Simulation summary

Task: estimate the rev-vdW-DF2 result for the surface reaction Mo(C₆H₆)(NH₂)(ads) → Mo(C₆H₆)(ads) + NH₂(ads) on Mo/N-terminated β-Mo₂N(001) (remark: this method missed its lab check).
Answer: activation energy (Ea) relative to the adsorbed reactant state 0.71 eV

Task: estimate the RPBE//rev-vdW-DF2 result for AlCl₃* → AlCl₂* + Cl* on Ir(111).
Answer: activation energy (Ea) relative to the adsorbed reactant state 0.38 eV and apparent activation barrier, referenced to the gas-phase reactant -0.46 eV

Q: What does rev-vdW-DF2 give for TiBr₄* → TiBr₃* + Br* on Si-terminated C54-TiSi₂(111) with 17.6 Ti/nm² preadsorbed (in-plane cell area 1.36 nm²) (remark: this method missed its lab check on clean surfaces' barriers; the program warned about an electronic state; it may split as it lands)?
A: The activation energy (Ea) relative to the adsorbed reactant state is 0.14 eV.

Task: estimate the optB88-vdW//rev-vdW-DF2 result for SiI₄_ads → SiI₃_ads + I_ads on silicon-terminated TaSi₂(101̄2) (remark: the same calculation in rev-vdW-DF2 missed its lab check; it probably has a faster way to split).
Answer: activation energy (Ea) relative to the adsorbed reactant state 0.03 eV and apparent activation barrier, referenced to the gas-phase reactant -0.84 eV